First-principles data

| Compound | Symmetry | System | Functional | Result |
|---|---|---|---|---|
| Ag2BC | No. 187 | - | r2SCAN | DOS within ~0.4 eV of E_F 0.173 states/eV per atom |
| L10 MnGa | P4/mmm | Mo substituting for Mn, under +1.5% of biaxial strain in the (001) plane, 12.5% Mo | PBE | DOS within ~0.4 eV of E_F 0.560 states/eV per atom; spin polarisation near the Fermi level -18.21 %; net spin magnetisation per cell 18.49 Bohr magnetons; maximum atom-resolved spin moment 2.654 Bohr magnetons |
| AsIn3P2 | No. 164 | Cd_In defect (next to 3 As and 3 P), doped with 16.7% cadmium | LDA | DOS within ~0.4 eV of E_F 0.491 states/eV per atom |
| AgNb3 | No. 10 | - | r2SCAN+D3(BJ) | DOS within ~0.4 eV of E_F 0.780 states/eV per atom |
| AlB2-type hafnium diboride | No. 191 | Ga_B defect, sublattice concentration 1/16 | rSCAN | DOS within ~0.4 eV of E_F 0.100 states/eV per atom |
| C2Hf2NZr | No. 156 | with +2.4% equibiaxial strain applied parallel to (0001) | PBEsol | DOS within ~0.4 eV of E_F 0.181 states/eV per atom |
| rocksalt hafnium(III) nitride | - | C_N defect, sublattice concentration 1/16 | r2SCAN | DOS within ~0.4 eV of E_F 0.278 states/eV per atom |
| C3Ta2Zr | No. 164 | Ti_Ta defect, sublattice concentration 1/8 | PBEsol | DOS within ~0.4 eV of E_F 0.280 states/eV per atom |